amorphous SiO2 with 2.1 OSiMe3 and 2.1 OH per nm², C atom (in C4H13HfO4; bonded to 3 H and O; C-O 1.40 Å; one of 3 alike) of reacted Hf(OMe)4 (turned into C4H13HfO4 (with H from the slab, on O)), coverage 0.69 per nm² by PBEsol ΔSCF on r²SCAN+rVV10 geometries (remark: not checked against measurements; one small patch, and a learned potential made the glass; the surface is metastable, as it has a lower form; other products may be lower) => E_b(C 1s) − E_b(1s of C bonded to 3 H and O in gaseous Hf(OMe)4) -1.39 eV